A substitutional Hf impurity at the Al site (Hf_Al) in wurtzite AlN (q = +1) was studied in r2SCAN + T-matrix (remark: not checked against measurements; the defect's scattering is probably a little low; a charged defect's resonance can depend on the cell's size), where its lowest resonance frequency in phonon scattering from the phase shifts, including broad resonances equals 3.1 THz.
The band of the symmetric C-H stretch of CH3 bonded to N (one mode per cell) at the reacting site after the step SiMe3(NMe2) → SiMe3* + NMe2* on clean (0001) surface of the β polymorph of Si3N4 (cell covering 1.5 square nanometres) was studied in PBEsol (remark: such values missed their lab check in r2SCAN+rVV10; the product may have lower forms), where its ν̃_harm equals 2893 1/cm.
Within LAK on r2SCAN geometries, an O atom (bonded to 1 In and 3 Zn; 2.92 Å from the defect) at an O vacancy with one H 4.3 Å away (charge -1; as H on metal; the missing O was bonded to 2 In and 2 Zn; the metals nearest to the vacant site are In at 1.7 Å, Zn at 1.9 Å, Zn at 2.0 Å, Zn at 2.6 Å and Zn at 3.3 Å) in amorphous 1:1:2 indium-gallium-zinc oxide (remark: such values missed their lab check; a learned potential made the glass; it may ionize in a larger cell; metals trap two of the electrons, and in HSE06 such forms are almost never as stable as charge +1; includes a lasting rearrangement of the glass) is found to have a ¹⁷O quadrupole coupling C_Q (eQV_zz/h) of 1.19 MHz.
An N atom (bonded to 6 Ti at 2.06 to 2.13 Å; 3.5 Å from the defect's centre; 2.1 Å into the electrode from the electrode's outer plane) at interstitial H (3.2 Å into the electrode from the electrode's outer plane) in a stack of TiN(001)/a-HfO2/TiN(001) stack was studied in r2SCAN ΔSCF (remark: atoms' shifts narrowly missed their lab check; one small model of the interface; the stack has a lower, rebuilt form), where its N 1s chemical shift relative to the same atom in the absence of the defect equals -0.07 eV.
A C atom (bonded to 3 H and O) of intact adsorbed SiMe3(OMe) on fluorinated monoclinic HfO2(-111) with a surface F density of 18.3 × 10¹⁴ cm⁻² (at a coverage of 0.76/nm²) was studied in HSE06 ΔSCF on r2SCAN+rVV10 geometries (remark: its lab check passed, but had no case like this; the surface is metastable, as it has a lower form; a bond of the surface opens), where its C 1s binding energy (referenced to the vacuum level of the adsorbate-free surface, calibrated to one measured line) equals 293.55 eV.
CH2CHCCH adsorbed on the Si/Ti-terminated Ti5Si3(0001) surface was studied in r2SCAN+rVV10//rev-vdW-DF2 (remark: the same calculation in rev-vdW-DF2 missed its lab check on binding energies; run without spin, with rev-vdW-DF2's change with spin added; the program warned about an electronic state), where its adsorption Gibbs free energy ΔG_ads(T, p) at T = 200 °C and p = 10 Pa, harmonic approximation equals -3.49 eV, its adsorption Gibbs free energy ΔG_ads(T, p) at T = 300 °C and p = 10 Pa, harmonic approximation equals -3.19 eV and its adsorption Gibbs free energy ΔG_ads(T, p) at T = 400 °C and p = 10 Pa, harmonic approximation equals -2.89 eV.
Within r2SCAN, a solute Ni atom at the [1-10] symmetric tilt CSL boundary Σ19(331) in FCC Cu (Cu-site substitution at the site of greatest compression, GB area per solute 1.11 nm²) (remark: this method missed its lab check) is found to have a solute binding energy relative to a substitutional site in bulk Cu, negative if bound of -0.04 eV.
a freestanding Hf0.5Zr0.5O2 membrane with (001) faces and 6 cation layers, derived from the polar oIII polymorph (Pca2_1) (polar c axis, alternating Hf and Zr planes, 2 NH3 adsorbed on each surface per 26 Å² cell, surfaces labeled by the as-cut polarization) was studied in HSE06 on r2SCAN+rVV10 geometries (remark: not checked against measurements; the film left that phase as it relaxed, and what it became depends on the search; sensitive to the arrangement of H; the k-mesh can miss a band edge), where its ionization energy at the positive polar face equals 5.00 eV and its IP (P⁻ surface) equals 5.01 eV.
Within r2SCAN, a Ga atom (bonded to 6 O; 2.95 Å from the defect) at interstitial H (charge -1; as H on metal; nearest metals Ga at 1.6 Å, Zn at 2.1 Å, Ga at 2.9 Å, Zn at 3.0 Å and Zn at 3.3 Å) in a-GaZnO (Ga:Zn = 1:1) (remark: such values missed their lab check; a learned potential made the glass; usually not the lowest form at this charge) is found to have a nuclear quadrupole coupling constant C_Q of ⁷¹Ga of 13.5 MHz and an asymmetry parameter η of the electric field gradient tensor of 0.46.
Within HSE06 on r2SCAN geometries, a Ga atom (bonded to 4 O; 3.87 Å from the defect) at an O vacancy (charge +2; the missing O was bonded to 3 Ga; nearest metals Ga at 2.2 Å, Ga at 2.4 Å, Ga at 2.5 Å, Ga at 2.5 Å and Ga at 2.8 Å) in a-GaZnO (Ga:Zn = 5:1) (remark: such values missed their lab check; a learned potential made the glass; includes a lasting rearrangement of the glass) is found to have a nuclear quadrupole coupling constant C_Q of ⁷¹Ga of 20.4 MHz.
F segregated at the Σ3 (111)[1-10] symmetric tilt grain boundary in fcc Al (A = 0.83 nm² per solute) was studied in r2SCAN (remark: not checked against measurements), where its free-surface segregation energy from its most stable form, off the lattice sites beside an empty Al site, in bulk Al (negative if bound) (solute at its most stable site on either fracture surface) equals -1.62 eV.
Within PBEsol, the band of the In-O stretch of O bonded to Al, Ga and In (mixed with the bend of OH bonded to Al and In; one mode per cell) at the reacting site before the step O-H* + O-AlMe2* → (O)2AlMe* + CH4 (earlier: AlMe3 monomer binds at O-H and loses Me as CH4) on amorphous InGaZnO4 surface model (OH coverage = 6.9 nm⁻²) (cell covering 1.2 square nanometres) (remark: not checked against measurements; one small patch, and a learned potential made the glass; less sure, as it couples to atoms that were held) is found to have an infrared band strength per cell for out-of-plane polarisation of 0.0 km/mol.
the reaction Si(OH)3-SiH2F + HF (Si-Si cleavage, aqueous, Si cluster model) (3 additional explicit water molecules, 1 M etchant, associative mechanism) was studied in ωB97M-V/SMD//B3LYP-D4 (remark: this method missed its lab check; the change with temperature is unreliable), where its activation free energy at 80 °C (largest rise from the reactants or any earlier minimum) equals 84.9 kJ mol⁻¹ and its log10 of the Eyring rate constant per bond (s⁻¹) at 80 °C and 1 M etchant equals 0.3.
The reaction Ga-O-H* + GaMe3 → Ga-O-GaMe2* + CH4 (next cycle's ligand exchange; following O-H* + GaMe3 → O-GaMe2* + CH4 and then O-GaMe2* + H2O → O-GaMe(OH)* + CH4 and then O-GaMe(OH)* + H2O → O-Ga(OH)2* + CH4; the grafted Ga is bonded to one O and one OH of the surface) on α-cristobalite SiO2(101) with 4.9 single silanols per nm² (1.63 nm² cell) was studied in r2SCAN+rVV10 (remark: the starting surface has a lower form), where its zero-point correction to the barrier height measured from the adsorbed reactants equals -0.11 eV, its ΔZPE (separated reactants → transition state) equals -0.06 eV, its ZPE correction to the pre-reaction adsorption energy equals 0.05 eV and its reaction zero-point energy change ΔZPE (infinitely separated reactants to infinitely separated products) equals 0.04 eV.
A substitutional Re impurity at the Al site (Re_Al) in ordered Ga0.875Al0.125As (space group No. 216) (alloy with an ordered atomic arrangement) was studied in HSE06 (remark: spin-orbit coupling matters here, and is left out; less sure for a partly filled d or f shell), where its (0/+) thermodynamic transition level above the valence band edge equals 0.30 eV and its (0/+) thermodynamic transition level below the conduction band edge equals 1.18 eV.
Within rev-vdW-DF2, the reaction Si3H8* → SiH3SiH2SiH2* + H* on Si-terminated PtSi(011) (axes b < a < c) precovered with 4.4 PF3 per nm² (1.58 nm² of surface per periodic cell) (remark: this method missed its lab check on clean surfaces' barriers; the layer has a lower arrangement that the search missed; the search may have missed a lower arrangement of the layer; the saddle is mainly another motion than the bond's breaking) is found to have a forward barrier E_a,fwd, referenced to the adsorbed reactant of 0.49 eV and a TS energy vs. gas-phase reactant of -0.02 eV.
Within r2SCAN with HSE06 band edges, a substitutional Nb impurity at the Si site (Nb_Si) in Si2CN4 (space group No. 41) (remark: this method missed its lab check on levels) is found to have a zero-phonon line energy E_ZPL for capture of an electron by the defect with charge +1 of 3.00 eV, a d_FC (electron capture, initial charge state +1) of 0.75 eV, a ⟨ħω⟩ (e⁻ capture, initial q = +1) of 112 meV, a classical energy barrier to non-radiative electron capture by the defect in charge state +1 of 1.69 eV and a FWHM at 300 K of the luminescence from electron capture by a centre of charge +1 of 0.69 eV.
Within LC-ωPBE-D3(BJ)/SMD//B3LYP-D4 with no outer waters, the aqueous conversion of [Ce(HO2)(O2)(H2O)5]⁺ (roughly capped square antiprismatic, singlet, ligand bound by 3 O and 1 OH, protonated at coordinated O) to [Ce(HO2)(O2)(H2O)3]⁺ (capped trigonal prismatic, singlet, ligand bound by 3 O and 1 OH, protonated at coordinated O) (balanced by liquid water; ligand, in any protonation state: peroxide) (remark: not checked against measurements) is found to have a standard Gibbs energy change (ΔG°, 25 °C) of -7.2 kJ mol⁻¹.
An In atom (neighbours O at 2.12, 2.14, 2.16, 2.17, 2.19 and 2.28 Å; nearest metal In at 3.13 Å; 2.7 Å from the defect) at interstitial H (charge +1; as a hydroxyl; nearest metals In at 2.6 Å, In at 2.7 Å, In at 2.7 Å, In at 2.8 Å and In at 2.8 Å) in a-InZnO (In:Zn = 5:1) was studied in LAK ΔSCF on r2SCAN geometries (remark: not checked against measurements; a learned potential made the glass; without the cell's charged background, about 0.2 eV higher per unit of positive charge), where its XPS chemical shift ΔE_b of the In 3d level relative to its mean in the defect-free film equals -0.37 eV.
Within optB86b-vdW, a bilayer of GaSe-type Ga2SSe (Se-Ga-Ga-S from the bottom) on GaSe midway between AbbA BaaB and AbbA CbbC stacking (registry given bottom first, anions in caps, strained to a shared lattice constant a) (remark: not checked against measurements) is found to have a potential step ΔV (upper minus lower vacuum) of -263.9 mV.
Within rev-vdW-DF2 with HSE06 band edges, a substitutional Sc impurity at the Ti site (Sc_Ti) in rhombohedral BaTiO3 (atoms exchanged with reservoirs of the pure elements) (remark: not checked against measurements) is found to have a midgap formation energy of 0.19 eV and a q minimizing the formation energy E_f(q) at E_F = E_g/2 above the VBM of -1 e.
An interstitial Au atom (Au_i) in ZrSiO4 (space group No. 141) was studied in G0W0 from r2SCAN + r2SCAN relaxation energies (remark: a lower state may be missing; the guest may have taken a host atom's site; spin-orbit coupling matters here, and is left out; less sure for a partly filled d or f shell; the carriers may be the host's own; the host's gap may be too narrow; not converged with the cell's size; not checked against measurements), where its (−/+) thermodynamic transition level above the valence band edge equals 4.61 eV.
Within RPBE//rev-vdW-DF2, CHCHCCHCHC(ads) → CHCCHCHC(ads) + CH(ads) on Pt(111) is found to have a forward barrier E_a,fwd, referenced to the adsorbed reactant of 1.12 eV.
Within r2SCAN+rVV10//rev-vdW-DF2, the reaction AlCl2* + NiCl2* → AlCl3* + NiCl* on the Al-terminated Ni2Al3(10-11) surface (remark: this method puts whole depositions too far uphill) is found to have an energy of reaction with all species adsorbed separately of -0.36 eV.
Within rev-vdW-DF2 on r2SCAN+rVV10 geometries, the reaction Si-O + HBr → Si-Br + H-O of one molecule with one Si-O bond in amorphous SiOCN with 11 at.% H (Si40O40N18C10H14 model) (for one 1.63 Å Si–O bond chosen for its low-energy transition state, attacked Si coordinated by 4 O, leaving O by 2 Si, Si–O–Si angle 144°) (remark: the same calculation in r2SCAN+rVV10 missed its lab check on reaction energies; the glass is a bond-switching model) is found to have an energy change on reaction, starting from the free gas and the gas-free glass (negative when favoured) of -0.13 eV.
Within RPBE//rev-vdW-DF2, Rh(Me-amd)(CO)2 adsorbed on Rh(111) precovered with 10.2 O per nm² (1.57 nm² cell, Me-amd: N,N'-dimethylacetamidinate) (remark: the same calculation in rev-vdW-DF2 missed its lab check on clean surfaces) is found to have an adsorption energy ΔE_ads (exothermic negative) of 1.14 eV.
F⁻-mediated splitting of GeH2(SiH3)-SiH3 (SiGe model cluster) at its Ge–Si bond under aqueous conditions (with 6 extra water molecules treated explicitly, 1 mol L⁻¹ etchant, direct pathway involving no adduct) was studied in r2SCAN-D4/SMD//B3LYP-D4 (remark: this method missed its lab check; the change with temperature is unreliable; rough, as its top isn't a saddle; ωB97M-V's barriers for Ge and SiGe are far above those from measured etch rates), where its log10 of the Eyring rate constant per bond (s⁻¹) at 80 °C and 1 M etchant equals -13.5.
An O atom (bonded to 1 In and 3 Zn at 1.93 to 2.17 Å) in amorphous 2:1:3 indium-gallium-zinc oxide (pristine, quenched model 4) was studied in HSE06 on r2SCAN geometries (remark: such values missed their lab check; a learned potential made the glass), where its ¹⁷O quadrupole coupling C_Q (eQV_zz/h) equals -1.28 MHz.
Within r2SCAN on r2SCAN+rVV10 geometries, Ta-doped HfS2 (P3̅m1), 2.08% Ta_Hf, 3.1×10²⁰ cm⁻³ (bulk layered host at its undoped r2SCAN+rVV10 lattice constants, regularly spaced neutral dopants, without spin-orbit effects) (remark: not checked against measurements; its carriers are neither clearly free nor bound) is found to have a calculated average energy of the spin-majority Ta d gap state, referenced to the valence-band maximum of 1.38 eV, a calculated onset of the majority-spin Ta d-derived gap states above the VBM of 1.18 eV, a calculated E_top(Ta d, majority spin, in gap) − E_VBM of 1.47 eV, a fractional occupation of the majority-spin Ta d level within the gap of 27 % and a Ta weight of the majority-spin Ta d level in the band gap of 41 %.
Within HSE06 ΔSCF on r2SCAN+rVV10 geometries, an N atom (in C6H18N3Zr; bonded to 2 C and Zr, and to Al of the surface) of the adsorbed product of the step O-H* + Zr(NMe2)4 → O-Zr(NMe2)3* + HNMe2 on chlorinated α-Al2O3(0001), with 5.1 terminal Cl and 5.1 bridging OH per nm² (coverage 0.73 per nm²) (remark: its lab check passed, but had no case like this; the product may have lower forms) is found to have a N 1s binding energy (referenced to the vacuum level of the adsorbate-free surface, calibrated to one measured line) of 405.95 eV.
Within r2SCAN, a Se–Mg defect pair (Se_P–Mg_In) in zincblende InP (q = 0) is found to have a q_Bader(P) averaged over 3 atoms 3.1 Å from the defect center of -1.06 e, a q_Bader(In) averaged over 3 atoms 3.4 Å from the defect center of 0.85 e, a q_Bader(In) averaged over 5 atoms 4.3 Å from the defect center of 0.82 e, a q_Bader(In) averaged over 3 atoms 5.2 Å from the defect center of 0.82 e and a q_Bader(P) averaged over 2 atoms 5.3 Å from the defect center of -0.82 e.
Within HSE06, monoclinic P21/c Hf0.5Zr0.5O2 co-doped with Sc (12.5%) and Mo (6.25%) on the cation sublattice (zero stress, one Hf13Zr13Sc4Mo2O64 special quasirandom structure (SQS)) is found to have a mean static k value at fixed strain of 19.8, a smallest principal component of the clamped static dielectric tensor of 15.8, an intermediate principal component of the static permittivity tensor (clamped) of 20.4 and a maximum principal static dielectric constant, strain-clamped of 23.1.